Calculated properties

the reaction Ru(dmbd)(CO)3* → Ru(CO)3* + dmbd* on Al-terminated RuAl(100) precovered with 4.3 C2H5 per nm² (1.61 nm² cell, dmbd: 2,3-dimethylbutadiene) was studied in RPBE//rev-vdW-DF2 (remark: a lower path may have been missed; DFT didn't follow the whole path), where its energy of the transition state relative to the gas-phase reactant equals 3.18 eV. the reaction chd* → cyclo[CH2CHCHCHCHCH]* + H* on Rh(111) precovered with 6.0 Cl per nm² (1.01 nm² cell, chd: 1,3-cyclohexadiene) was studied in optB88-vdW//rev-vdW-DF2 (remark: the same calculation in rev-vdW-DF2 missed its lab check on clean surfaces' barriers; the layer rearranges into a higher form than its reference, and a lower one may exist; any barrier to entering the layer is left out), where its energy of the transition state relative to the gas-phase reactant equals -0.87 eV. the Si₃H₈* → SiH₃SiH₂SiH₂* + H* step on Si-terminated t-MoSi₂(112) at a CO precoverage of 9.7 nm⁻² (1.24 nm² surface supercell) was studied in optB88-vdW//rev-vdW-DF2 (remark: the same calculation in rev-vdW-DF2 missed its lab check on clean surfaces' barriers; the layer has a lower arrangement that the search missed; the surface itself rearranges; counts from the reactant's rearranged layer; the top may be too high, as its layer is in a higher form than the reactant's; may include a further rebuilding of the surface; any barrier to entering the layer is left out; the top lies below the separated reactants or products), where its energy of the transition state relative to the gas-phase reactant equals 0.12 eV. Within r²SCAN+rVV10//rev-vdW-DF2, the reaction Ni(acac)2* → Ni(CH3C(O)CHC(CH2)O)(acac)* + H* on Ni/Si-terminated NiSi(111) precovered with 2.6 N(CH3)2 per nm² (1.54 nm² cell, acac: acetylacetonate) (remark: the same calculation in rev-vdW-DF2 missed its lab check on clean surfaces' barriers; a lower path, on which other bonds change too, may exist; only an estimate, as no saddle converged) is found to have an energy of the transition state relative to the gas-phase reactant of 0.02 eV. the reaction Ti(CH3)Cl3* → TiCl3* + CH3* on Al-terminated γ-TiAl(110) precovered with 17.5 Al per nm² (1.37 nm² surface supercell) was studied in RPBE//rev-vdW-DF2 (remark: the path may rise further; only an estimate, as no saddle converged), where its energy of the transition state relative to the gas-phase reactant equals 0.38 eV. Within rev-vdW-DF2, the reaction MoHCp(CO)3* → MoH(cyclo[CCHCHCHCH])(CO)3* + H* on Mo(110) precovered with 1.7 (Cp) per nm² (1.75 nm² cell) (remark: this method missed its lab check on clean surfaces' barriers; the barrier may be too high, as the path starts above the reactants' lowest state) is found to have an energy of the transition state relative to the gas-phase reactant of -3.80 eV. Within RPBE//rev-vdW-DF2, the reaction HCOOH* → HCOO* + H* on Ru(0001) precovered with 2.9 TMM per nm² (1.02 nm² cell, tmm: trimethylenemethane) (remark: the barrier may be too high, as the path starts above the reactants' lowest state; any barrier to entering the layer is left out) is found to have an energy of the transition state relative to the gas-phase reactant of 1.25 eV. the reaction Co(iPr-amd)2* → Co(iPr-amd)* + iPr-amd* on Si-terminated CoSi2(111) precovered with 4.0 CH3 per nm² (1.49 nm² cell, iPr-amd: N,N'-diisopropylacetamidinate) was studied in RPBE//rev-vdW-DF2 (remark: the surface itself rearranges; the program warned about an electronic state; a lower path may have been missed; DFT didn't follow the whole path; may be bound too weakly, as this method favours another spin), where its energy of the transition state relative to the gas-phase reactant equals 4.87 eV. the decomposition of adsorbed HCN to adsorbed CH and adsorbed N on silicon-terminated tetragonal WSi₂(112) with 12.1 preadsorbed nitrogen atoms per square nanometer (1.24 nm² surface supercell) was studied in rev-vdW-DF2 (remark: this method missed its lab check on clean surfaces' barriers; the layer has a lower arrangement that the search missed; the barrier may be too high, as the path starts above the reactants' lowest state; the saddle has no imaginary mode on a rigid slab; the surface itself rearranges; counts from the reactant's rearranged layer; the top may be too high, as its layer is in a higher form than the reactant's; may include a further rebuilding of the surface; a lower path, on which other bonds change too, may exist; the barrier may be too low, as DFT didn't follow the whole path; any barrier to entering the layer is left out), where its energy of the transition state relative to the gas-phase reactant equals -0.28 eV. the reaction Ir(C2H4)2(acac)* → Ir(C2H4)(acac)* + C2H4* on Ir(111) precovered with 5.6 NH per nm² (1.61 nm² cell, acac: acetylacetonate) was studied in rev-vdW-DF2 (remark: this method missed its lab check on clean surfaces' barriers; the layer has a lower arrangement that the search missed; the layer rearranges into a higher form than its reference, and a lower one may exist; the search may have missed a lower arrangement of the layer; any barrier to entering the layer is left out), where its energy of the transition state relative to the gas-phase reactant equals -0.31 eV. the reaction Cu(hfac)(cod)* → Cu(hfac)* + cod* on Al-terminated θ-CuAl2(001) precovered with 1.6 CH3CH(CH2)CH3 per nm² (1.83 nm² cell, cod: 1,5-cyclooctadiene, hfac: hexafluoroacetylacetonate) was studied in rev-vdW-DF2 (remark: this method missed its lab check on clean surfaces' barriers; the layer has a lower arrangement that the search missed; the saddle has no imaginary mode on a rigid slab; the surface itself rearranges; the layer rearranges into a lower form than its reference; further bonds break past the saddle), where its energy of the transition state relative to the gas-phase reactant equals -2.31 eV. Within rev-vdW-DF2, the reaction SiH3N(CH3)2* → N(CH3)2* + SiH3* on Si-terminated TaSi2(10-12) precovered with 7.9 Cl per nm² (1.53 nm² cell) (remark: this method missed its lab check on clean surfaces' barriers; the layer has a lower arrangement that the search missed; the surface itself rearranges; the layer rearranges into a higher form than its reference, and a lower one may exist; may include a further rebuilding of the surface; any barrier to entering the layer is left out) is found to have an energy of the transition state relative to the gas-phase reactant of -0.03 eV.